DFT results

crystal, space group, case, theory, remark, result, measured
monoclinic Sc3In2AlN6, "P2/m, monoclinic", -, DFT (r2SCAN), -, volumetric mass density 5.789 g/cm3; average distance from each atom to its closest neighbor 2.205 angstrom; unit-cell parameter a 5.525 angstrom; length of lattice vector b 3.166 angstrom; lattice constant c 7.799 angstrom; conventional-cell β 90.30 degrees, -
3R-molybdenum diselenide, -, "2D sheet, 2L", PBE+D2, -, VBM depth below vacuum 5.08 eV, -
MgCu2SnSe4, C2/m, "(100) surface, 19.0 Å film", DFT (PBEsol), -, average DOS within approximately ±0.2 eV of the Fermi level 0.324 states/eV per atom, -
tetragonal MoGeSi, "I4mm, tetragonal", -, DFT (PBEsol), -, average DOS within approximately ±0.4 eV of the Fermi level 0.179 states/eV per atom, -
monoclinic InAl3N4(010), "Cm, monoclinic", slab thickness = 4.8 Å, HSE06@PBE, -, theoretical electronic band gap 2.33 eV, -
cubic lanthanum hexaboride(111), "Pm-3m, cubic", slab thickness = 4.8 Å, r²SCAN+rVV10, -, VBM depth below vacuum 4.16 eV, -
B2 MgAu, -, -, DFT (r2SCAN), -, average DOS within approximately ±0.4 eV of the Fermi level 0.266 states/eV per atom, -
monoclinic InAlN2(010), "Cm, monoclinic", slab thickness = 8.3 Å, PET-OMat-S (machine-learned potential), -, surface formation energy 1.55 J/m2, -
marcasite iron disulfide, -, "neutral hydrogen interstitial defect (H_i), Fe-rich case, periodic cell with 48 atoms", DFT (r2SCAN), -, energy of formation 2.37 eV, -
tetragonal IrPd2NiGe2, "P4/nmm, tetragonal", -, DFT (r2SCAN), doubtful: it includes the strain energy of another functional's geometry, formation energy -0.31 eV per atom, -
1T-tin diselenide, -, "2D sheet, 4L", PBEsol+D3(BJ), -, electron affinity 5.33 eV, SnSe2 (P-3m1): electron affinity 5.18 eV (n-type)
rhombohedral In2Ga2AlAs5, "R3m, rhombohedral", -, DFT (r2SCAN), doubtful: the gap is so narrow that the bands may be inverted, hole effective mass (harmonic mean over directions) 0.076 m0, -